Calculated properties

Task: estimate the DFT-PBEsol result for a (100) thin film of Ir-Co-Zn compound Ir2CoZn (about 9 Å thick, with Ni for the outermost Co).
Answer: magnetic moment 0.1 μB per atom

Q: What does DFT (r2SCAN) give for the (11-20) surface of Co-Pd compound CoPd3 (R-3m, #166) (8.1 Å film)?
A: The magnetic moment is 0.8 μB per atom.

Task: estimate the DFT-PBEsol result for the (100) surface of Co-Pt-Ni compound Co2Pt3Ni4 (C2/m, #12) (10.4 Å film).
Answer: magnetic moment 0.9 μB per atom

Q: What does rev-vdW-DF2 give for manganese sulfide (MnS2) (R-3m, #166)?
A: The magnetic moment is 0.9 μB per atom.